{"formula": "initially clean Si(100)-p(2×2) buckled-dimer surface with F at a coverage of 13.5 × 10¹⁴ cm⁻²", "case": "one impact of a neutral 5 eV Cl atom, incident along the normal, aimed at a point 0.1 Å from the highest Si atom, on a line that passes 1.30 Å from F 0.8 Å above the top and 1.50 Å from F 0.6 Å above the top, slab at 0 K, depths below the host's highest atom, negative above it", "xc": "r2SCAN molecular dynamics", "remark": "one trajectory, not a mean", "kinetic energy of the projectile (at 1.3 fs) [eV]": 5.18, "kinetic energy of the projectile (at 13.2 fs) [eV]": 5.14, "kinetic energy of the projectile (at 25.1 fs) [eV]": 4.47, "kinetic energy of the projectile (at 42.4 fs) [eV]": 1.04, "kinetic energy of the projectile (at 44.7 fs) [eV]": 0.67, "kinetic energy of the projectile (at 74.3 fs) [eV]": 0.42}
{"formula": "pristine Mo(110)", "case": "one impact of a neutral 25 eV H atom, incident along the normal, on a line that passes 0.87 Å from Mo at the top and 0.84 Å from Mo 2.1 Å below the top, slab at 0 K, depths below the host's highest atom, negative above it", "xc": "r2SCAN molecular dynamics", "remark": "one trajectory, not a mean; leaves out the loss to the electrons, which may be larger", "kinetic energy of the projectile (at 5.6 fs) [eV]": 25.87, "kinetic energy of the projectile (at 6.5 fs) [eV]": 25.29, "kinetic energy of the projectile (at 17.6 fs) [eV]": 2.34, "kinetic energy of the projectile (at 30.5 fs) [eV]": 15.86, "kinetic energy of the projectile (at 43.9 fs) [eV]": 18.31, "kinetic energy of the projectile (at 56 fs) [eV]": 23.84}
{"formula": "α-quartz SiO2(0001) bearing 9.7 nm⁻² geminal silanols, OH-to-F exchanged at 9.7 nm⁻²", "case": "one impact of a neutral 50 eV Ar atom, incident along the normal, aimed at a point 0.1 Å from the highest Si atom, on a line that passes 0.91 Å from F 1.3 Å above the top and 0.10 Å from Si at the top, slab at 0 K, depths below the host's highest atom, negative above it", "xc": "r2SCAN molecular dynamics", "remark": "one trajectory, not a mean", "kinetic energy of the projectile (at 0.8 fs) [eV]": 50.00, "kinetic energy of the projectile (at 5 fs) [eV]": 49.87, "kinetic energy of the projectile (at 9.2 fs) [eV]": 48.41, "kinetic energy of the projectile (at 13.4 fs) [eV]": 40.38, "kinetic energy of the projectile (at 19 fs) [eV]": 25.91, "kinetic energy of the projectile (at 24.9 fs) [eV]": 12.33}
{"formula": "β-Si3N4(0001) with 6.0 Si–H bonds and 6.0 NH groups per nm²", "case": "one impact of a neutral 25 eV Ar atom, incident along the normal, aimed at a point 0.1 Å from the highest Si atom, on a line that passes 0.90 Å from H 1.0 Å above the top and 0.10 Å from Si 0.1 Å below the top, slab at 0 K, depths below the host's highest atom, negative above it", "xc": "r2SCAN molecular dynamics", "remark": "one trajectory, not a mean", "kinetic energy of the projectile (at 55.2 fs) [eV]": 2.08, "kinetic energy of the projectile (at 72.6 fs) [eV]": 2.81, "kinetic energy of the projectile (at 89.8 fs) [eV]": 2.86}
{"formula": "free monolayer of h-BN", "case": "one impact of a neutral 25 eV H atom, incident along the normal, aimed at a point 0.1 Å from the highest B atom, on a line that passes 0.10 Å from B at the top and 1.38 Å from N at the top, slab at 0 K, depths below the host's highest atom, negative above it", "xc": "r2SCAN molecular dynamics", "remark": "one trajectory, not a mean", "kinetic energy of the projectile (at 0.1 fs) [eV]": 25.04, "kinetic energy of the projectile (at 1 fs) [eV]": 25.01, "kinetic energy of the projectile (at 2 fs) [eV]": 24.75, "kinetic energy of the projectile (at 2.9 fs) [eV]": 22.01, "kinetic energy of the projectile (at 3.8 fs) [eV]": 0.68, "kinetic energy of the projectile (at 4.6 fs) [eV]": 14.45}
{"formula": "Cl-passivated 2×1 Ge(100) surface with each dimer atom capped by a single Cl", "case": "one impact of a neutral 25 eV Ar atom, incident along the normal, aimed at a point 0.1 Å from the highest atom, which is Cl, on a line that passes 0.10 Å from Cl 2.0 Å above the top and 0.69 Å from Ge at the top, slab at 0 K, depths below the host's highest atom, negative above it", "xc": "r2SCAN molecular dynamics", "remark": "one trajectory, not a mean", "kinetic energy of the projectile (at 70.6 fs) [eV]": 0.90, "kinetic energy of the projectile (at 99.7 fs) [eV]": 0.89, "kinetic energy of the projectile (at 129.7 fs) [eV]": 0.89}